Formula & Symmetry & Theory & Energy offset between the first and second valence bands [eV] \\
\hline
SrCa₂AsCl₃ & P4/mmm & r²SCAN+rVV10 & 0.36 \\
K2Ag2GeBr6 & C2/m & r²SCAN+rVV10 & 0.56 \\